First-principles data

- orthorhombic calcium tin fluoride (Ca3SnF2) (Cmcm), P = 1 GPa: evGW0@r2SCAN calculated band gap Eg 1.9 eV
- tetragonal intermetallic La5Ag4Sn (P4/mmm), +3.38% [110]/[001] shear strain: HSE calculated band gap Eg 0.0 eV
- Al3PAs2 (Immm): HSE calculated band gap Eg 0.0 eV
- tetragonal GST124 (I-4m2): HSE calculated band gap Eg 0.0 eV
- tetragonal intermetallic TiNiCu2 (P4/nmm): r²SCAN calculated band gap Eg 0.0 eV
- tetragonal K3RbCl8F4 (I4/mmm): CAM-B3LYP calculated band gap Eg 7.3 eV
- Pb3MoO6 (C2/m): HSE calculated band gap Eg 2.0 eV
- tetragonal intermetallic CaLiGa3 (I-4m2), ε = -4.5% along [100], all other strain components zero: HSE calculated band gap Eg 0.0 eV
- trigonal Sn3Ge2Si (P3m1), ε_biax = -1.5% in the (0001) plane: GGA-PBEsol calculated band gap Eg 0.0 eV
- rhombohedral In3Al2P3As2 (R3m), ε_biax = -3.6% in the (0001) plane: PBEsol0 calculated band gap Eg 1.9 eV
- tetragonal sodium nickel thallium fluoride (NaNiTl2F6) (I4/mmm), lattice fixed to that of NaPdTl2F6: r²SCAN calculated band gap Eg 0.5 eV
- orthorhombic silver magnesium iodide (Ag2MgI4) (Cmmm): r²SCAN calculated band gap Eg 1.1 eV
- tetragonal Ba2CaSe2F2 (P-4m2): LDA calculated band gap Eg 2.6 eV
- triclinic C10H16N2O8Pd (P1), P = 0.5 GPa: GW (G₀W₀@r2SCAN) calculated band gap Eg 5.5 eV
- trigonal Pb2Zn2Se3Te (P3m1): WC calculated band gap Eg 0.5 eV
- triclinic strontium lead copper oxide (Sr3PbCu2O6) (P1), C2 ordering: SCAN+rVV10 calculated band gap Eg 0.0 eV
- orthorhombic NiO2F (C2221): optB86b-vdW calculated band gap Eg 0.0 eV
- cubic titanium dioxide (Fd-3m): DD-RSH-CAM calculated band gap Eg 7.6 eV [measured: TiO2 (phase not stated): band gap = 3.2 eV]
- monoclinic C4H4Cl2HgN2O (P21/c), P = 1.5 GPa: rVV10 calculated band gap Eg 2.6 eV
- trigonal potassium cadmium chromium bromide (KCdCrBr6) (P312), under biaxial strain of +1% in the (0001) plane, other dimensions fixed: DD-PBE0 calculated band gap Eg 4.1 eV
- orthorhombic Zn5HgSiO8 (Immm): GGA-PBEsol calculated band gap Eg 0.0 eV
- orthorhombic hafnium zirconium manganese germanide (HfZrMn3Ge4) (Fmm2): r²SCAN calculated band gap Eg 0.0 eV
- Sc2OS2 (P4/nmm), +3.6% biaxial strain in the (001) plane, other dimensions held: TM calculated band gap Eg 0.1 eV
- monoclinic molybdenum nickel arsenide (Mo2NiAs) (P21/m), lattice fixed to that of Ta2NiAs: r²SCAN calculated band gap Eg 0.0 eV